Computed values

According to B2GP-PLYP-D3(BJ)//ωB97X-D3(BJ), gaseous HfMeCl (name: chloro(methyl)hafnium) has an electronic energy of the triplet relative to the singlet of 0.42 eV. According to r2SCAN, a Zn atom (neighbours O at 1.88 and 2.19 Å; H at 1.68 Å; nearest metal Ga at 2.54 Å; 1.68 Å from the defect) at an O vacancy holding one H (charge 0; as H on metal; the missing O was bonded to 1 In and 2 Zn; nearest metals Zn at 1.9 Å, In at 2.4 Å, Zn at 2.9 Å, Ga at 3.1 Å and Ga at 3.4 Å) in amorphous InGaZnO4 of low density (5.24 g/cm³) (remark: a learned potential made the glass; the structure isn't a minimum in HSE06; this form is never the stable one in HSE06) has a net s spin on the atom (in its PAW sphere) of 0.073 electrons, a net p spin on the atom (in its PAW sphere) of 0.080 electrons and a net d spin on the atom (in its PAW sphere) of 0.006 electrons. According to r2SCAN, an O atom (bonded to 3 In and 1 Zn at 1.99 to 2.27 Å) in amorphous In-Zn mixed oxide with a molar In-to-Zn ratio of 1:1 (non-defective cell, melt-quench realization 2) (remark: such values missed their lab check; a learned potential made the glass) has a quadrupole coupling C_Q of ¹⁷O of -0.99 MHz and a field-gradient asymmetry η of 0.69. According to rev-vdW-DF2, the reaction CH3NH2* → CH3* + NH2* on Al-terminated Al3Ta(110) (remark: this method missed its lab check) has an activation barrier from the adsorbed reactant of 1.87 eV and an energy of the transition state relative to the gas-phase reactant of 0.78 eV. According to rev-vdW-DF2, an ordered monolayer of the alcohol C4H10O (R-OH → RO* + H*, R = butyl, H* on a surface anion) on pristine (-111) facet of monoclinic-phase HfO2 (grafting density 4.58 molecules/nm², 2 per simulation cell) (remark: protons moved, so the layer isn't quite the equation's product) has a number of gauche bonds in the tails of 0 per cell, a mean number of bonds to the surface of 1 per molecule and a mean bond length from the molecule's O to the surface's Hf of 2.20 Å. According to LAK on r2SCAN geometries, an O atom (bonded to 1 In, 1 Ga and 2 Zn; 2.43 Å from the defect) at an O vacancy holding one H (charge -1; as H on metal; the missing O was bonded to 1 In and 2 Ga; nearest metals Ga at 1.8 Å, Ga at 1.8 Å, In at 2.1 Å, Ga at 3.6 Å and Ga at 3.6 Å) in amorphous indium gallium zinc oxide with an atomic ratio of In:Ga:Zn = 2:3:1 (remark: such values missed their lab check; a learned potential made the glass; it may ionize in a larger cell; metals trap two of the electrons, and in HSE06 such forms are almost never as stable as charge +1) has a quadrupole coupling C_Q of ¹⁷O of 3.90 MHz. At the LAK on r2SCAN geometries level, a Ga atom (with a share of the trapped electrons; neighbours O at 1.91, 1.99 and 2.05 Å; nearest metal In at 3.09 Å; 1.56 Å from the defect) at an O vacancy holding one H (charge -1; as H on metal; the missing O was bonded to 3 In and 1 Ga; nearest metals Ga at 1.6 Å, In at 2.2 Å, In at 2.4 Å, In at 2.5 Å and Ga at 3.4 Å) in amorphous In-Ga-Zn oxide (In:Ga:Zn = 2:1:2) (remark: such values missed their lab check; a learned potential made the glass; the structure isn't a minimum in HSE06; it may ionize in a larger cell; metals trap two of the electrons, and in HSE06 such forms are almost never as stable as charge +1) shows a quadrupole coupling C_Q of ⁷¹Ga of -26.4 MHz and a field-gradient asymmetry η of 0.39. According to r2SCAN, Ru incorporated on the Si sublattice (Ru(Si)) in 3C-silicon carbide in F-43m, cubic (lowest-energy configuration for each charge state) (remark: not checked against measurements) has a lowest principal value of the elastic dipole (positive if it expands the crystal) (charge +1, Fermi level at the valence band top) of 6.0 eV, a middle principal value of the elastic dipole (positive if it expands the crystal) (charge +1, Fermi level at the valence band top) of 6.0 eV and a highest principal value of the elastic dipole (positive if it expands the crystal) (charge +1, Fermi level at the valence band top) of 7.6 eV.